DFT results

Task: estimate the r2SCAN result for a Zn atom (bonded to 5 O; 3.85 Å from the defect) at an O vacancy (charge +2; the missing O was bonded to 3 Ga; nearest metals Ga at 2.3 Å, Ga at 2.3 Å, Ga at 2.6 Å, Ga at 2.8 Å and Ga at 3.5 Å) in a-Ga-Zn-O (cation ratio Ga:Zn = 5:1) (remark: not checked against measurements; a learned potential made the glass; without the cell's charged background, about 0.2 eV higher per unit of positive charge; with the core hole its sign may differ).
Answer: initial-state Zn 1s binding-energy shift (relative to its element's mean in the defect-free film) -0.78 eV and initial-state Zn 1s binding-energy shift (relative to the same atom without the defect) -0.33 eV

Task: estimate the r2SCAN result for a Zn atom (neighbours O at 1.88, 1.94 and 2.11 Å; H at 1.67 Å; nearest metal In at 2.98 Å; 1.67 Å from the defect) at interstitial H (charge -1; as H on metal; nearest metals Zn at 1.7 Å, In at 1.8 Å, Ga at 3.0 Å, Zn at 3.0 Å and Ga at 3.5 Å) in non-crystalline InGaZnO4 formed by cooling at 270 kelvin per picosecond (remark: not checked against measurements; a learned potential made the glass; usually not the lowest form at this charge; without the cell's charged background, about 0.2 eV higher per unit of positive charge; with the core hole its sign may differ).
Answer: initial-state Zn 1s binding-energy shift (relative to its element's mean in the defect-free film) 0.22 eV and initial-state Zn 1s binding-energy shift (relative to the same atom without the defect) 0.22 eV

Q: What does r2SCAN give for a Zn atom (bonded to 4 O; 2.22 Å from the defect) at an O vacancy (charge 0; the missing O was bonded to 2 In and 2 Zn; nearest metals In at 1.7 Å, Zn at 2.2 Å, In at 2.4 Å, Zn at 2.6 Å and Zn at 3.3 Å) in a-In-Zn-O (cation ratio In:Zn = 2:1) (remark: not checked against measurements; a learned potential made the glass; with the core hole its sign may differ)?
A: The initial-state Zn 1s binding-energy shift (relative to its element's mean in the defect-free film) is 0.46 eV and the initial-state Zn 1s binding-energy shift (relative to the same atom without the defect) is 0.51 eV.

Task: estimate the r2SCAN result for a Zn atom (bonded to 4 O and 1 H; to 4 O without the defect; 2.02 Å from the defect) at an O vacancy holding two H (charge 0; as two H on metals; the missing O was bonded to 1 In, 2 Ga and 1 Zn; nearest metals Zn at 1.9 Å, Ga at 2.0 Å, In at 2.2 Å, Ga at 3.0 Å and Ga at 3.2 Å) in amorphous In-Ga-Zn-O (In:Ga:Zn = 1:2:1) (remark: not checked against measurements; a learned potential made the glass; includes a lasting rearrangement of the glass; with the core hole its sign may differ).
Answer: initial-state Zn 1s binding-energy shift (relative to its element's mean in the defect-free film) -0.30 eV and initial-state Zn 1s binding-energy shift (relative to the same atom without the defect) 0.13 eV

Task: estimate the r2SCAN result for a Zn atom (bonded to 5 O; 2.65 Å from the defect) at an O vacancy holding one H (charge +1; as H on metal; the missing O was bonded to 1 Ga and 2 Zn; nearest metals Ga at 1.8 Å, Zn at 1.9 Å, Zn at 2.3 Å, Zn at 2.6 Å and Ga at 3.3 Å) in amorphous In-Ga-Zn-O (In:Ga:Zn = 1:3:6) (remark: not checked against measurements; a learned potential made the glass; without the cell's charged background, about 0.2 eV higher per unit of positive charge; with the core hole its sign may differ).
Answer: initial-state Zn 1s binding-energy shift (relative to its element's mean in the defect-free film) -0.16 eV and initial-state Zn 1s binding-energy shift (relative to the same atom without the defect) 0.28 eV

Task: estimate the r2SCAN result for a Zn atom (bonded to 4 O; 3.71 Å from the defect) at an O vacancy holding one H (charge +1; as H on metal; the missing O was bonded to 2 Ga and 1 Zn; nearest metals Zn at 1.9 Å, Ga at 2.1 Å, Ga at 2.2 Å, Ga at 3.2 Å and Zn at 3.2 Å) in a-Ga-Zn-O (cation ratio Ga:Zn = 1:1) (remark: not checked against measurements; a learned potential made the glass; without the cell's charged background, about 0.2 eV higher per unit of positive charge; with the core hole its sign may differ).
Answer: initial-state Zn 1s binding-energy shift (relative to its element's mean in the defect-free film) -0.14 eV and initial-state Zn 1s binding-energy shift (relative to the same atom without the defect) 0.20 eV

Q: What does r2SCAN give for a Zn atom (bonded to 4 O; to 5 O without the defect; 2.40 Å from the defect) at an O vacancy (charge 0; the missing O was bonded to 3 In and 1 Zn; nearest metals In at 1.7 Å, In at 2.1 Å, Zn at 2.4 Å, In at 2.7 Å and Zn at 3.1 Å) in amorphous In-Ga-Zn-O (In:Ga:Zn = 4:2:3) (remark: not checked against measurements; a learned potential made the glass; it may ionize in a larger cell; with the core hole its sign may differ)?
A: The initial-state Zn 1s binding-energy shift (relative to its element's mean in the defect-free film) is 0.44 eV and the initial-state Zn 1s binding-energy shift (relative to the same atom without the defect) is 0.55 eV.

Task: estimate the r2SCAN result for a Zn atom (bonded to 5 O; 3.73 Å from the defect) at an O vacancy holding one H (charge +1; as H on metal; the missing O was bonded to 2 Ga and 1 Zn; nearest metals Ga at 1.9 Å, Zn at 1.9 Å, Ga at 2.4 Å, Ga at 2.4 Å and Ga at 3.4 Å) in amorphous In-Ga-Zn-O (In:Ga:Zn = 2:1:1) (remark: not checked against measurements; a learned potential made the glass; without the cell's charged background, about 0.2 eV higher per unit of positive charge; with the core hole its sign may differ).
Answer: initial-state Zn 1s binding-energy shift (relative to its element's mean in the defect-free film) 0.21 eV and initial-state Zn 1s binding-energy shift (relative to the same atom without the defect) 0.06 eV